DFT results

Na2CdZnP2 in P-6m2 by PET-OMat-S (machine-learned potential) → C44 11.64 GPa, Hill-averaged Poisson ratio 0.259, longitudinal wave velocity of the polycrystalline aggregate 4.158 km/s, isotropic aggregate VS 2.371 km/s, elastic Debye temperature θD 278.0 K